First-principles data

Crystal & System & Theory & Mixing energy relative to isostructural TiSnS4 and ZrSnS4 sheets [meV atom⁻¹] \\
\hline
ZrTiSn2S8 & nanosheet & MACE-MPA-0 (machine-learned potential) & 1.734 \\